Computed values

[r2SCAN+rVV10] ZrCp(NMe2)3 adsorbed on bare AlN(10-10), coverage 0.59 per nm², reacted: split into ZrC9H17N2 (on Al and N) and C2H6N (on Al), 1 Zr-N bond opened (remark: not checked against measurements; other products may be lower): energy of reactive adsorption from the gas phase, negative for exothermic adsorption = -5.29 eV